1. ScAsS(001) slab (P4/nmm): r2SCAN meta-GGA surface energy 0.59 J/m2
2. Cu2CdGeTe3Se(10-1) slab (Cm): r²SCAN+rVV10 (remark: may be polar) surface energy 0.53 J/m2
3. CaCoC2(100) slab (Amm2): r2SCAN meta-GGA surface energy 1.38 J/m2
4. La3BiO7(001) slab (Cmcm): r2SCAN meta-GGA surface energy 1.04 J/m2
5. Nb3Ni3Ga2(131) slab (Cmcm), non-spin-polarized: r2SCAN meta-GGA surface energy 2.05 J/m2
6. Ag2HgGeS4(010) slab (Pc): r2SCAN meta-GGA surface energy 0.19 J/m2
7. Mo2NiP(110) slab (C2/m), non-spin-polarized: r2SCAN meta-GGA surface energy 1.99 J/m2
8. Mn6Ga29 (P-1), (001) surface: r2SCAN meta-GGA surface energy 1.02 J/m2
9. HgIn2S4 (Fd-3m), (311) surface: r2SCAN meta-GGA surface energy 0.48 J/m2
10. Ba4Sn11IrO16(01-2) slab (P1): r2SCAN meta-GGA (remark: may be polar) surface energy 0.41 J/m2
11. orthorhombic BiSbSe3(301) slab: r²SCAN+D4 surface energy 0.27 J/m2
12. BaOsGa3 (Pm-3m), (100) surface: DFT (PBEsol) surface energy 1.06 J/m2